Ca3Cu4Zn2 (space group C2/m) was studied in r2SCAN meta-GGA, where its average Bader volume per Ca atom equals 15.3 Å3, its average Bader volume per Cu atom equals 21.8 Å3 and its average Bader volume per Zn atom equals 22.1 Å3.
Ca$_{5}$AgO$_{6}$ (space group C2/m, No. 12) was studied in r2SCAN meta-GGA, where its average Bader volume per Ag atom equals 16.8 Å3, its average Bader volume per Ca atom equals 11.5 Å3 and its average Bader volume per O atom equals 14.9 Å3.
Sr2ZnSbAs (space group P21/m) was studied in r2SCAN+rVV10, where its average Bader volume per Sr atom equals 21.4 Å3, its average Bader volume per Zn atom equals 21.4 Å3, its average Bader volume per Sb atom equals 50.7 Å3 and its average Bader volume per As atom equals 38.4 Å3.
Zr5Ni (space group Cm) was studied in r2SCAN meta-GGA, where its average Bader volume per Zr atom equals 21.2 Å3 and its average Bader volume per Ni atom equals 20.5 Å3.
Sc$_{6}$PS$_{5}$ (space group C2/m, No. 12) was studied in r2SCAN meta-GGA, where its average Bader volume per Sc atom equals 10.7 Å3, its average Bader volume per P atom equals 26.2 Å3 and its average Bader volume per S atom equals 24.9 Å3.
Within r2SCAN meta-GGA, Sr2Ir3PdGa4 (space group P-4m2) is found to have an average Bader volume per Sr atom of 17.4 Å3, an average Bader volume per Ir atom of 26.0 Å3, an average Bader volume per Pd atom of 20.2 Å3 and an average Bader volume per Ga atom of 14.6 Å3.
Within r2SCAN meta-GGA, Cd$_{3}$IO$_{6}$ (space group R$\bar{3}$, No. 148) is found to have an average Bader volume per Cd atom of 15.7 Å3, an average Bader volume per I atom of 10.8 Å3 and an average Bader volume per O atom of 13.9 Å3.
Within r2SCAN meta-GGA, La3Co (space group Cmcm) is found to have an average Bader volume per La atom of 32.7 Å3 and an average Bader volume per Co atom of 24.4 Å3.